DFT results

Q: What does PET-OMat-S (machine-learned potential) give for hexagonal ZrTiGe (P$\bar{6}$2m) (remark: without LO-TO splitting)?
A: The top optical phonon is 308 cm⁻¹.

Q: What does PBEsol give for rhombohedral Ba$_{2}$AgP (R$\bar{3}$m) (remark: without LO-TO splitting)?
A: The top optical phonon is 198 cm⁻¹.

Task: estimate the r²SCAN result for orthorhombic Fr$_{2}$Na$_{6}$Te$_{3}$Se (Fmm2) (remark: without LO-TO splitting).
Answer: top optical phonon 196 cm⁻¹

Task: estimate the PBEsol result for pyrite-type PtP2 (Pa-3) (remark: without LO-TO splitting).
Answer: top optical phonon 493 cm⁻¹

Q: What does vdW-DF2 give for orthorhombic MgLiVO$_{4}$ (Cmcm) (at 2.5 GPa) (remark: without LO-TO splitting)?
A: The top optical phonon is 869 cm⁻¹.

Task: estimate the MACE-MPA-0 (machine-learned potential) result for LaNi2BiC (Cmcm) (remark: without LO-TO splitting).
Answer: top optical phonon 803 cm⁻¹

Task: estimate the SevenNet-0 (machine-learned potential) result for RbGeSbI6 (P312) (remark: without LO-TO splitting).
Answer: top optical phonon 136 cm⁻¹

Task: estimate the PET-OMAD-S (machine-learned potential) result for TaNb4Mo (Cmmm) (+1% uniaxial strain along [100]) (remark: without LO-TO splitting).
Answer: top optical phonon 221 cm⁻¹

Task: estimate the r²SCAN result for hexagonal Zr$_{3}$Sn (P6$_{3}$/mmc) (remark: without LO-TO splitting).
Answer: top optical phonon 203 cm⁻¹

Q: What does r²SCAN give for YZr4O9 (P1) (remark: without LO-TO splitting)?
A: The top optical phonon is 647 cm⁻¹.

Q: What does PBEsol give for BaCa3CdTe5 (Cm) (on the lattice of BaSrCa3Te5) (remark: without LO-TO splitting)?
A: The top optical phonon is 181 cm⁻¹.

Q: What does optB88-vdW give for CsCl-type LaCd (remark: without LO-TO splitting)?
A: The top optical phonon is 100 cm⁻¹.

Task: estimate the PBEsol result for tetragonal magnesium chloride (P4$_{2}$/mnm) (remark: without LO-TO splitting).
Answer: top optical phonon 316 cm⁻¹

Task: estimate the PET-OMAD-S (machine-learned potential) result for Rh2As (Fm-3m) (remark: without LO-TO splitting).
Answer: top optical phonon 252 cm⁻¹

Task: estimate the PBEsol result for Ti3TaNb2W3Al3 (Imm2) (+2% biaxial strain in the (001) plane, other dimensions held) (remark: without LO-TO splitting).
Answer: top optical phonon 322 cm⁻¹

Task: estimate the PBEsol result for EuCuGe3 (I4mm) (remark: without LO-TO splitting).
Answer: top optical phonon 241 cm⁻¹

Task: estimate the GFN1-xTB (tight binding) result for InGaAlP3 (Pmm2) (remark: without LO-TO splitting).
Answer: top optical phonon 402 cm⁻¹

Q: What does PET-OMat-S (machine-learned potential) give for rhombohedral CsPbSb (R3m) (remark: without LO-TO splitting)?
A: The top optical phonon is 129 cm⁻¹.

Task: estimate the HSE06 result for BaPdGe3 (I4mm) (remark: without LO-TO splitting).
Answer: top optical phonon 192 cm⁻¹

Q: What does r²SCAN give for monoclinic BaSrBi$_{10}$ (C2/m) ([010], [100] shear strain component = +2.25%) (remark: doubtful: it relaxed to a cell whose proportions differ from the given one's by over 8%; without LO-TO splitting)?
A: The top optical phonon is 129 cm⁻¹.

Q: What does PET-OMat-S (machine-learned potential) give for tetragonal HfTa$_{2}$N (P4/nmm) (remark: without LO-TO splitting)?
A: The top optical phonon is 544 cm⁻¹.

Task: estimate the r²SCAN result for monoclinic Sr$_{4}$As$_{2}$ClBr (P2/m) (remark: without LO-TO splitting).
Answer: top optical phonon 178 cm⁻¹

Q: What does PET-OMAD-S (machine-learned potential) give for WMoRh2 (Cmmm) (remark: without LO-TO splitting)?
A: The top optical phonon is 230 cm⁻¹.

Task: estimate the PBEsol result for BeNa2SnS4 (I-4) (remark: without LO-TO splitting).
Answer: top optical phonon 537 cm⁻¹